First-principles data

Calculations on ReTc2C (space group P-6m2, No. 187) with r²SCAN yield a bulk modulus of 372 GPa.

With r2SCAN+rVV10, from the Fermi surface, we obtain for ScTa4C3F (space group P-3m1, No. 164) a ⟨ħω_p⟩ of 2.24 eV.

Calculations on AgTcF7 (space group P1, No. 1) with r2SCAN+rVV10 yield a density of 5.08 g/cm³, an energy above the lowest-energy combination of other phases of 21 meV/atom and an energy of cohesion of 3.76 eV atom⁻¹.

Calculations on La5S8I15 (space group Cm, No. 8) with r²SCAN yield a density of 3.75 g/cm³ and an energy of cohesion of 3.47 eV atom⁻¹.

With r²SCAN, we obtain for CaHgZn (space group P-6m2, No. 187) a net magnetic moment μ of 0.00 μB/atom.

With r²SCAN, we obtain for KPdPtZn3 (space group P-6m2, No. 187) a bulk modulus of 76 GPa.

Calculations on AlCrF6 (space group R-3) with r2SCAN+U yield a bulk modulus of 43 GPa.

With r²SCAN, we obtain for Ba2Fe2O5 (space group P-6m2, No. 187) a net magnetic moment μ of 0.00 μB/atom.